Calculated properties

- Mo (No. 229), cleavage along a (100) plane doped with V at Mo sites, 2.52 V per nm² or 1 per 4 primitive cells of the plane, neutral cell, cut between atomic planes 1.58 Å apart: PBEsol on rescaled r2SCAN geometries (remark: not checked against measurements; may be of another magnetic state) W_sep(with V) − W_sep(pure) per V atom for rigid cleavage 0.04 eV, maximum traction under rigid separation (estimated at the r2SCAN peak-traction opening) 43.4 GPa, relative change in peak traction compared with the pure crystal, estimated at the r2SCAN peak opening 2.9 %